Simulation summary

| formula | space group | method | remark | ΔE$_f$ [eV atom⁻¹] | measured |
|---|---|---|---|---|---|
| Li2HgSiS3Se | Cm | PBEsol+D3 | - | -0.93 | - |
| MgSnSbBi | No. 160 | LDA | - | 0.01 | - |
| SrAg2S2 | P-3m1 | rSCAN | - | -1.06 | - |
| lead mercury zinc sulfide (PbHg$_3$ZnS$_5$) | No. 160 | MACE-MPA-0 (machine-learned potential) | - | -0.28 | - |
| Ca4GeSe5 | I4 | PBEsol | - | -1.67 | - |
| yttrium scandium indium nitride (YScIn$_2$N$_4$) | No. 160 | LDA | doubtful: it includes the strain energy of another functional's geometry | -1.30 | - |
| nickel titanium germanide (Ni$_4$TiGe$_3$) | No. 229 | mBEEF | - | -0.32 | - |
| FrTl2NbSeS3 | Cm | PET-MAD-S 1.6 (machine-learned potential) | - | -1.02 | - |
| cadmium tungsten sulfide (CdWS$_4$) | No. 88 | r²SCAN+SOC | - | -0.54 | - |
| titanium molybdenum boride (Ti$_2$MoB$_2$) | No. 127 | r2SCAN | - | -0.73 | - |
| Hf$_4$Te$_3$Se | No. 5 | RPA@r²SCAN | - | -0.83 | - |
| Cu2Al2Se3S | C2 | HSE06 | - | -0.85 | - |
| Cs2Rb3AgO2Te | Pmm2 | PBEsol | - | -0.99 | - |
| ZrAuCuAl intermetallic | No. 216 | LDA | - | -0.48 | - |
| HfNbW2N4 | P3m1 | SevenNet-l3i5 (machine-learned potential) | - | -0.69 | - |
| Sn$_3$S$_2$I$_2$ | No. 12 | r2SCAN | - | -0.54 | - |
| Zr$_2$Cd$_3$ intermetallic | No. 129 | vdW-DF-cx | doubtful: it includes the strain energy of another functional's geometry | -0.16 | - |
| yttrium ruthenium gallium boride (YRu$_2$Ga$_2$B) | No. 123 | SevenNet-l3i5 (machine-learned potential) | - | -0.58 | - |
| CdCu$_2$GeS$_2$Se$_2$ | No. 42 | PET-OMAD-S (machine-learned potential) | - | -0.38 | - |
| Sr$_2$SeTe | No. 166 | PBEsol | - | -1.90 | - |
| barium zirconium vanadium oxide (BaZrV$_2$O$_8$) | No. 164 | BEEF-vdW | - | -2.93 | - |
| ZrSrP$_2$O$_8$ | No. 12 | r²SCAN+D3(BJ)-ATM | - | -3.08 | - |
| niobium trialuminide | No. 194 | HSE06 | - | -0.28 | NbAl3 (I4/mmm): formation enthalpy = -28.4 kcal/mol (298 K) |
| iridium indium boride (Ir$_2$In$_2$B) | No. 71 | OFR2 | doubtful: it includes the strain energy of another functional's geometry | -0.27 | - |
| Gd3AlO | P-4m2 | SevenNet-l3i5 (machine-learned potential) | - | -1.36 | - |
| NiSb2 | Pnnm | PBEsol | - | -0.23 | formation enthalpy = -74.1 kJ/mol (ε) |
| Ti$_4$Ru intermetallic | No. 87 | HSE06 | - | -0.38 | - |
| LaPt$_2$Ag$_3$ intermetallic | No. 191 | PBEsol | - | -0.42 | - |
| cesium silver gold iodide (Cs$_6$Ag$_3$AuI$_2$) | No. 107 | PBEsol | - | -0.49 | - |
| Mg3Zn4O7 | R3m | r²SCAN+D3(BJ) | doubtful: it includes the strain energy of another functional's geometry | -2.16 | - |
| NiAl2 | Fm-3m | LDA | doubtful: it includes the strain energy of another functional's geometry | -0.48 | - |
| Sr$_2$NaSbO | No. 123 | HSE06 | - | -1.67 | - |